DFT results

Q: What does r2SCAN on r2SCAN+rVV10 geometries give for a surface Cu atom (bonded to 9 Cu, and to N of the adsorbate; 0.1 Å above the adsorbate-free surface's top heavy atom; one of 2 alike) beside intact adsorbed NH2 on bare Cu(111) (coverage 1.14 per nm²)?
A: The Bader charge of Cu (ground state) is 0.20 e and the Bader charge of Cu (with the core hole, counting its charge) is 0.69 e.